formula; space group; system; functional; result
HgZn3S4; Pmn21; -; the study of doping limits (r²SCAN+rVV10, against HSE06's band edges); "n-type doping limit below the CBM 0.326 eV; p-type pinning level E_pin − E_VBM -0.25 eV"
AgMg2InS4; I-42m, no. 121; -; the study of doping limits (r²SCAN+rVV10, against HSE06's band edges); "n-type doping limit below the CBM 0.82 eV; p-type pinning level E_pin − E_VBM 1.10 eV; higher of the two doping limits, each measured into the gap from its band edge 1.10 eV"
ErPt2Si2; P4/nmm, no. 129; (103) surface plane; r²SCAN; work function φ 4.36 eV
brezinaite (Cr3S4); C2/m; -; r²SCAN; total magnetic moment per atom 0.00 μ_B/atom
Zn2OSe; I-42d; (102) surface; r²SCAN; ionization energy 5.88 eV
CuGa11Se30; P1, no. 1; -; r²SCAN+rVV10; incompressibility 20 GPa
zinc-blende AlP; F-43m; V on Al's site; r²SCAN, against HSE06's band edges; "donor level below the CBM 1.85 eV; energy of the defect's acceptor level (E_VBM = 0) 2.23 eV; ionisation energy of the defect's deepest level with respect to the closer band edge 0.44 eV; defect-related photoluminescence (PL) peak energy 1.64 eV; classical capture barrier height in the configuration coordinate diagram 3.33 eV"
In3SbTe2; Immm; neutral Te vacancy; r²SCAN+rVV10; change in net spin moment caused by a single vacancy 0.00 μB
Tm5Pt4; Pnma, no. 62; -; r²SCAN; V/N 21.8 Å^3/atom
Sm2Co15Ga2; R-3m, no. 166; (10-10) surface plane; r²SCAN; γ_surf 1.96 J/m^2
ZrSnO4; P2/c, no. 13; -; r²SCAN; calculated minimum direct band gap 4.34 eV
Sr2Ga2O5; Ima2, no. 46; -; r²SCAN+rVV10; ΔEf -2.64 eV atom⁻¹